* a-InGaZnO (In:Ga:Zn = 5:1:3), O atom (bonded to 2 In and 1 Ga; 3.02 Å from the defect) at an O vacancy holding two H (charge 0; as two H on metals; the missing O was bonded to 3 In and 1 Ga; nearest metals Ga at 1.9 Å, In at 2.3 Å, In at 2.3 Å, In at 2.4 Å and In at 3.5 Å): LAK on r2SCAN geometries (remark: such values missed their lab check; a learned potential made the glass) quadrupole coupling C_Q of ¹⁷O 5.58 MHz
* monoclinic HfO2, substitutional Hg on the Hf site (Hg_Hf), total spin moment of 0 μB in the 0 charge state and 1 μB in the -1 charge state: DD-r2SCAN transition level above valence band (0/-1) 1.67 eV, transition level below conduction band (0/-1) 4.91 eV
* exchange reaction MoO2Br2(g) + SiCl4(g) → MoO2BrCl(g) + SiBrCl3(g): ωB97X-D3(BJ) activation entropy at 298 K and 1 bar (from separated reactants, singlet path) -174.3 J/(mol K), zero-point contribution to the activation enthalpy (from separated reactants, singlet path) 1.5 kJ/mol
* a-InGaZnO (In:Ga:Zn = 1:3:2), In atom (neighbours O at 2.12, 2.19, 2.26 and 2.39 Å; H at 2.16 Å; nearest metal Ga at 2.95 Å; 2.16 Å from the defect) with the most spin in its sphere at an O vacancy holding one H (charge 0; as H on metal; the missing O was bonded to 1 In, 1 Ga and 1 Zn; nearest metals Zn at 1.9 Å, In at 2.2 Å, Ga at 2.9 Å, Zn at 3.3 Å and Zn at 3.7 Å): HSE06 on r2SCAN geometries (remark: not checked against measurements; a learned potential made the glass; this method's Ga and In couplings were 30 to 70% too small in two measured radicals; the isotropic part lacks core polarization; this form is never the stable one in HSE06) isotropic ¹¹⁵In hyperfine coupling 2916 MHz, principal ¹¹⁵In hyperfine value (smallest in size) 2834 MHz, principal ¹¹⁵In hyperfine value (middle in size) 2835 MHz, principal ¹¹⁵In hyperfine value (largest in size) 3079 MHz